Y4Al2O9 in P21/c was studied in HSE06, where its calculated E_g (direct) equals 6.12 eV.
Within PBEsol, the Ni-Zn-In compound Ni6Zn3In in P21/m, monoclinic is found to have a net magnetization of 0.00 Bohr magnetons per atom.
The neutral Se vacancy (V_Se) in HgGa4As4Se in R3m, rhombohedral was studied in r²SCAN+rVV10, where its ΔM_tot per vacancy equals 0.00 Bohr magnetons.
Within r²SCAN+U, chromium vanadium oxide (Cr3VO6) in R3, rhombohedral is found to have a compression modulus of 231 GPa.
ZrRuSi in P-62m was studied in r²SCAN, where its ΔH_f equals -0.99 eV atom⁻¹.
CdAl4As4Se in R3m, rhombohedral was studied in derived from a search for surface states (r²SCAN+rVV10) (remark: may differ on a face or cut of like energy), where its surface band gap as a percentage of the bulk gap at the semi-local level equals 77 %.
Within r²SCAN, lanthanum nickel rhodium hydride (La32Ni24Rh8H) in Fmm2, orthorhombic (without spin polarization) is found to have a mass per unit volume of 7.51 g/cc, a cohesion energy of 4.76 eV atom⁻¹ and a density of states at the Fermi level of 0.689 per eV per atom.
copper manganese nitride (CuMn31N32) in I4/mmm, tetragonal was studied in r²SCAN, where its net magnetization equals 0.07 Bohr magnetons per atom.
Ge4Te3Se (11-20) in R3m, rhombohedral was studied in r²SCAN+rVV10, where its surface energy equals 0.44 J/m².
Ac4InTe3 in Pm-3m was studied in r²SCAN+rVV10, where its average volume per atom equals 37.9 Å³/atom.
Within r²SCAN+rVV10, TbH2Br in R-3m, rhombohedral is found to have a mass per unit volume of 6.36 g/cc and a decomposition energy ΔE_d (compound minus competing phases) of -18 meV per atom.
Ca4Zr3IrV8O32 in C2, monoclinic was studied in r²SCAN, where its average volume per atom equals 12.5 Å³/atom.
strontium copper oxide (SrCu2O2) in I41/amd, tetragonal was studied in r²SCANh, where its net magnetization equals 0.00 Bohr magnetons per atom.
Within r²SCAN, harmonic, the La-Cu-Zn compound La3Cu3Zn in Cmcm, orthorhombic is found to have a frequency of the lowest-lying optic mode at the Brillouin-zone centre (r²SCAN, imaginary taken as negative) of 26 cm^-1, an ω_max(Γ) (r2SCAN, no LO-TO splitting) of 185 cm^-1, a r2SCAN frequency of the softest cell-doubling mode (imaginary shown as negative) of -29 cm^-1, a phonon ω_min (r2SCAN, negative if imaginary, else 0) of -29 cm^-1 and an ω_max (r2SCAN) of 185 cm^-1.
the Ca-Pd-Cu compound Ca2Pd5Cu5 in Pmmm, orthorhombic was studied in r²SCAN, where its average volume per atom equals 16.2 Å³/atom.
calcium rhodium silicide (CaRh2Si2) in I4/mmm, tetragonal was studied in r²SCAN, where its elongation of the crystal's equilibrium form equals 1, its Wulff shape flatness equals 1.39, its fraction of the Wulff shape covered by the predominant {hkl} family equals 32 %, its Wulff-averaged surface energy equals 1.554 J/m², its formation energy ΔE_f for a 5 nm crystallite equals -0.841 eV atom⁻¹ and its sphericity Ψ of the equilibrium particle shape equals 0.94.
Within r²SCAN, tetragonal WSi2 in I4/mmm is found to have a net magnetization of 0.00 Bohr magnetons per atom.
Within r²SCAN+U with 0.2 eV on Mn, wolframite-type MnMoO4 in P2/c (u: Mn 0.2) is found to have an overpotential for water oxidation to O₂ of 0.57 V, a free energy change from *OH to *O of 1.80 eV and a ΔG_OH* of 0.88 eV.
Ti3GeO8 in C222, orthorhombic was studied in r²SCAN+rVV10, where its elastic shear modulus equals 69 GPa and its tensile modulus equals 185 GPa.
Within r²SCAN+D4, a (01-18)-oriented surface of terbium boride (TbB) in R-3m, rhombohedral is found to have a surface energy of 1.26 J/m².
Within r²SCAN, the (221) surface of Tm13In2 in P-1 is found to have an electron work function of 3.56 eV.
Within r²SCAN, Cu2HgSnSe3S (11-1) in Cm, monoclinic is found to have a surface energy of 0.39 J/m².
Within r²SCAN, the (100) surface of Rb2MoO4 in C2/m is found to have a surface energy of 0.22 J/m².
Zn(IO3)2·2H2O in P-1, triclinic was studied in r²SCAN+rVV10, where its ΔH_f equals -0.84 eV atom⁻¹.